{"formula": "Ti4Nb2CN5", "sg": "C2/m", "case": "O substituting for N (site 3 of 3), 1 in 15", "xc": "r2SCAN", "a-axis lattice constant [Å]": 10.16, "unit cell dimension b [Å]": 3.040, "length of lattice vector c [Å]": 8.634, "mean dopant-site bond length (CN = 6) [Å]": 2.262, "relative change in volume per atom [%]": 0.271}
{"formula": "AgNbSe3", "sg": "Cmcm", "case": "(100) surface, 3.5 Å film", "xc": "r2SCAN+SOC", "remark": "doubtful: it includes the strain energy of another functional's geometry", "surface formation energy [J m⁻²]": 0.45}